Simulation summary

hexagonal SnTe2 (tin ditelluride) (space group P6_3mc, #186), substitutional Al impurity at the Sn site, 1 out of 8 / r²SCAN+SOC / density of states within about 0.4 eV of the Fermi level: 0.414 states/eV per atom